Calculated properties

| compound | symmetry | case | observed | method | result |
|---|---|---|---|---|---|
| ZrMo2O8 (zirconium molybdate) | C2/m | - | ZrMo2O8 (phase not stated): density 3.9 g/cm³ | r²SCAN+rVV10 | density 4.35 g/cm³; energy above competing phases 26 meV/atom; cohesive energy 6.25 eV/atom |
| Tc2Zr | I4/mmm | - | - | r²SCAN | density 9.59 g/cm³; energy above competing phases 165 meV/atom; cohesive energy 6.26 eV/atom; states at Fermi level 0.58 per eV per atom |
| UO3 (uranium trioxide) | P-1 | - | UO3 (α, hexagonal, P-3m1): density 8.34 g/cm³ (X-ray) | r²SCAN+D4 | density 8.99 g/cm³; energy above competing phases 13 meV/atom |
| Cr3GeC | Cmcm | spin polarisation off | - | r²SCAN | density 7.26 g/cm³; cohesive energy 4.28 eV/atom; states at Fermi level 1.206 per eV per atom |
| Au4Zn3Al5 | P-43m | - | - | r²SCAN | density 8.55 g/cm³; energy above competing phases 27 meV/atom; cohesive energy 3.35 eV/atom; states at Fermi level 0.34 per eV per atom |
| NbOsB2 | Amm2 | - | - | r²SCAN | density 11.95 g/cm³; energy above competing phases 203 meV/atom; cohesive energy 7.11 eV/atom; states at Fermi level 0.39 per eV per atom |
| Y3CI4 | P2_1/m | - | - | r²SCAN+rVV10 | density 5.33 g/cm³; energy above competing phases 31 meV/atom; cohesive energy 4.64 eV/atom; states at Fermi level 0.30 per eV per atom |
| SnHg3F6 | C2/m | - | - | r²SCAN | density 7.78 g/cm³; energy above competing phases -22 meV/atom; cohesive energy 2.93 eV/atom |
| Rb6(TeO3)TeF2 | P3m1 | - | - | r²SCAN | density 3.87 g/cm³; energy above competing phases 57 meV/atom; cohesive energy 3.35 eV/atom |
| Cu2SrGeSb | P4/nmm | - | - | PBEsol | density 6.89 g/cm³; states at Fermi level 0.31 per eV per atom |
| Pb2CdAuO6 | Cmmm | - | - | PBEsol | density 9.41 g/cm³; states at Fermi level 0.15 per eV per atom |
| Pb2NaSbTe4 | P2/m | - | - | r²SCAN+rVV10 | density 6.91 g/cm³; energy above competing phases 31 meV/atom; cohesive energy 3.00 eV/atom |
| TlNbWO6 | Ima2 | - | - | r²SCAN | density 6.73 g/cm³; energy above competing phases -21 meV/atom; cohesive energy 6.09 eV/atom |
| LiTb3SnTe3 | Pm-3m | - | - | r²SCAN | density 6.93 g/cm³; energy above competing phases -16 meV/atom; states at Fermi level 0.04 per eV per atom |
| ScCo2B2C | I4/mmm | - | - | r²SCAN | density 5.46 g/cm³; energy above competing phases 52 meV/atom; cohesive energy 6.00 eV/atom; states at Fermi level 0.34 per eV per atom |
| ThP2 | P2_1/m | - | - | r²SCAN | density 7.14 g/cm³; energy above competing phases 6 meV/atom; cohesive energy 5.50 eV/atom; states at Fermi level 0.09 per eV per atom |
| CuKS | Pnma | - | - | r²SCAN | density 2.54 g/cm³; energy above competing phases -7 meV/atom; cohesive energy 3.43 eV/atom |
| AlCdSbTe | R3m | - | - | r²SCAN | density 5.04 g/cm³; cohesive energy 2.77 eV/atom |
| In3YTe4 | Pm-3m | - | - | r²SCAN+rVV10 | density 6.38 g/cm³; energy above competing phases 91 meV/atom; cohesive energy 3.50 eV/atom; states at Fermi level 0.42 per eV per atom |
| Y3AsS2 | I4/mmm | - | - | r²SCAN | density 5.03 g/cm³; energy above competing phases 9 meV/atom; states at Fermi level 0.32 per eV per atom |
| HfAs | P6_3/mmc | - | - | PBEsol | density 10.70 g/cm³; states at Fermi level 0.54 per eV per atom |
| V3Sc2K3O12 | P2_13 | - | - | r²SCAN | density 2.90 g/cm³; energy above competing phases 65 meV/atom; cohesive energy 5.75 eV/atom |
| MoZrO2Cl4 | C2/m | - | - | r²SCAN+D4 | density 3.54 g/cm³; energy above competing phases 114 meV/atom; states at Fermi level 0.06 per eV per atom |
| Pb2Cs2Si4O11 | C2/m | - | - | r²SCAN | density 4.67 g/cm³; energy above competing phases 20 meV/atom; cohesive energy 5.53 eV/atom |